Simulation summary

| crystal | space group | case | method | remark | ¹⁷⁷Hf Fermi contact hyperfine interaction [MHz] | dipolar ¹⁷⁷Hf hyperfine coupling constant T (A∥ = a_iso + 2T) [MHz] |
|---|---|---|---|---|---|---|
| HfO2 | Pca2_1 | Y–Y defect pair (Y_Hf–Y_Hf), charge -1, spin 1/2, about C1 symmetry, nucleus: Hf with 7 O at 2.03 to 2.28 Å, 4.51 Å from the atom with the most spin | r2SCAN on HSE06 geometries | this charge is never the stable one; the electron may be partly the host's own; the isotropic part lacks core polarization | 1.47 | 2.21 |